Calculated properties

Task: estimate the PET-OMat-S (machine-learned potential) result for NbRuCoGa [F4̄3m] (lattice parameters set to NbRuCoAl values).
Answer: Hill shear modulus 61.06 GPa, VRH Young's modulus 166.5 GPa, second-order elastic constant C11 243.6 GPa, second-order elastic constant C12 181.9 GPa, second-order elastic constant C44 96.25 GPa and Poisson's ratio (Voigt–Reuss–Hill average) 0.363

Q: What does MACE-MPA-0 (machine-learned potential) give for MoAl₃ [P6₃/mmc]?
A: The Hill shear modulus is 26.18 GPa, the VRH Young's modulus is 74.72 GPa, the second-order elastic constant C11 is 246.0 GPa, the second-order elastic constant C12 is 226.6 GPa, the second-order elastic constant C13 is 90.73 GPa and the second-order elastic constant C33 is 256.6 GPa.

Task: estimate the PET-OMat-S (machine-learned potential) result for Cu₃PtZn [C2/c].
Answer: Hill shear modulus 39.31 GPa, VRH Young's modulus 108.3 GPa, Poisson's ratio (Voigt–Reuss–Hill average) 0.378, longitudinal sound velocity vl (polycrystalline) 4.187 km/s, aggregate shear-wave velocity VS 1.855 km/s and ΘD (elastic) 264.3 K

Q: What does DFT (r2SCAN) give for Li₂CaMgCl₆ [R3]?
A: The Hill shear modulus is 17.08 GPa, the VRH Young's modulus is 43.96 GPa, the second-order elastic constant C11 is 56.25 GPa, the second-order elastic constant C12 is 23.20 GPa and the second-order elastic constant C13 is 22.96 GPa.

Q: What does hybrid DFT (HSE06) give for La₄Ga₃FeO₁₂ [P1̄]?
A: The Hill shear modulus is 88.32 GPa, the VRH Young's modulus is 227.3 GPa, the largest local magnetic moment (spin contribution) is 4.147 Bohr magnetons, the Poisson's ratio (Voigt–Reuss–Hill average) is 0.287, the longitudinal sound velocity vl (polycrystalline) is 6.467 km/s and the aggregate shear-wave velocity VS is 3.535 km/s.

Task: estimate the DFT (PBEsol) result for NaScTe₂ [R3̄m].
Answer: Hill shear modulus 21.05 GPa, VRH Young's modulus 52.72 GPa, second-order elastic constant C11 72.54 GPa, second-order elastic constant C12 19.94 GPa and second-order elastic constant C13 21.51 GPa

Q: What does DFT (r2SCAN) give for FeCoAl [I4mm] (remark: doubtful)?
A: The Hill shear modulus is 90.24 GPa, the VRH Young's modulus is 225.4 GPa, the second-order elastic constant C11 is 224.4 GPa, the second-order elastic constant C12 is 102.5 GPa, the second-order elastic constant C13 is 119.8 GPa and the second-order elastic constant C33 is 215.1 GPa.

Q: What does MACE-MPA-0 (machine-learned potential) give for RhNiAgAl₃ [Amm2]?
A: The Hill shear modulus is 43.31 GPa, the VRH Young's modulus is 118.3 GPa, the Poisson's ratio (Voigt–Reuss–Hill average) is 0.366, the longitudinal sound velocity vl (polycrystalline) is 5.420 km/s, the aggregate shear-wave velocity VS is 2.493 km/s and the ΘD (elastic) is 347.7 K.